First-principles data

Compound  Space group  Theory  Result  experimental value
monoclinic Ce2OCl3  C2/m, monoclinic  r2SCAN+U shifted to the HSE06 gap  n (λ = 589 nm, E at 47° to c) 1.79; index of refraction along b at a wavelength of 589 nm 1.38; refractive index for 589 nm light polarised at an angle of 20° to the a-axis 2.42  -
PbUO4  C2/c  r2SCAN shifted to the HSE06 gap+SOC  n (λ = 589 nm, E at 35° to c) 2.21; index of refraction along b at a wavelength of 589 nm 2.29; refractive index for 589 nm light polarised at an angle of 20° to the a-axis 2.37  -
orthorhombic chromium nitride  Immm, orthorhombic  r2SCAN shifted to the HSE06 gap  refractive index n along [100] at λ = 589 nm 4.77; index of refraction along b at a wavelength of 589 nm 5.33; refractive index at 589 nm for light polarized along c 4.24  CrN (Fm-3m): refractive index = 1.292 (film, at 193 nm)
orthorhombic francium tungsten hydride Fr3WH7  Fmm2, orthorhombic  r2SCAN shifted to the HSE06 gap  refractive index n along [100] at λ = 589 nm 1.96; index of refraction along b at a wavelength of 589 nm 1.97; refractive index at 589 nm for light polarized along c 1.94  -
SrV2O6  C222  r2SCAN shifted to the HSE06 gap  refractive index n along [100] at λ = 589 nm 2.12; index of refraction along b at a wavelength of 589 nm 2.01; refractive index at 589 nm for light polarized along c 2.04  -
K4NiAs2  R-3m  r2SCAN+rVV10 shifted to the HSE06 gap  refractive index at 589 nm (E ⊥ c) 1.83; refractive index at 589 nm for light polarized along c 3.90  -
LuWO4Cl  P-1  r2SCAN shifted to the HSE06 gap  refractive index at 589 nm in a direction 47° from the b axis 1.91; n (λ = 589 nm, E at 27° to c) 1.97; refractive index at 589 nm in a direction 48° from the b axis 1.98  -
rhombohedral GaCdSbTe  R3m, rhombohedral  r2SCAN+rVV10 shifted to the HSE06 gap  refractive index at 589 nm (E ⊥ c) 3.84; refractive index at 589 nm for light polarized along c 3.91  -
monoclinic copper indium tungsten oxide CuInW2O8  C2/c, monoclinic  r2SCAN shifted to the HSE06 gap  index of refraction along b at a wavelength of 589 nm 2.57; RI at 589 nm (almost normal to the bc plane) 3.00; n (λ = 589 nm, E at 9° to c) 3.29  -
tetragonal ZrSrO2S  P4mm, tetragonal  r2SCAN shifted to the HSE06 gap  refractive index at 589 nm (E ⊥ c) 2.08; refractive index at 589 nm for light polarized along c 2.25  -
monoclinic iron vanadium chloride Fe2VCl8  C2/m, monoclinic  r2SCAN+U+rVV10 shifted to the HSE06 gap  index of refraction along b at a wavelength of 589 nm 1.88; refractive index for 589 nm light polarised at an angle of 36° to the a-axis 2.35; n (λ = 589 nm, E at 33° to c) 3.31  -
trigonal francium potassium sodium antimonide FrKNaSb  P-3m1, trigonal  r2SCAN+rVV10 shifted to the HSE06 gap  refractive index at 589 nm (E ⊥ c) 2.89; refractive index at 589 nm for light polarized along c 3.02  -
triclinic Na3VSi4O11·H2O  P-1, triclinic  r2SCAN+U shifted to the HSE06 gap  n (λ = 589 nm, E at 37° to c) 1.56; refractive index at 589 nm in a direction 41° from the b axis 1.58; refractive index at 589 nm in a direction 49° from the b axis 1.59  -
monoclinic gold iridium sulfide AuIrS2  C2/c, monoclinic  r2SCAN shifted to the HSE06 gap  index of refraction along b at a wavelength of 589 nm 3.99; n (λ = 589 nm, E at 28° to c) 4.19; refractive index for 589 nm light polarised at an angle of 11° to the a-axis 4.74  -
orthorhombic C8H5KO4  Pca21, orthorhombic  r2SCAN+rVV10 shifted to the HSE06 gap  refractive index n along [100] at λ = 589 nm 1.79; index of refraction along b at a wavelength of 589 nm 1.83; refractive index at 589 nm for light polarized along c 1.60  -
tetragonal barium silver protactinium sulfide BaAg2Pa2S7  I4/mmm, tetragonal  r2SCAN+rVV10 shifted to the HSE06 gap  refractive index at 589 nm (E ⊥ c) 3.54; refractive index at 589 nm for light polarized along c 3.96  -